{"compound": "beta-NaFeO2-type lithium thioindate", "method": "HSE06 hybrid DFT", "computed minimum direct band gap [eV]": 3.32, "observed": "band gap = 3.54 eV (single crystal)"}
{"compound": "pyrite-type MgTe2", "space_group": "Pa-3", "method": "HSE06 hybrid DFT", "computed minimum direct band gap [eV]": 1.84}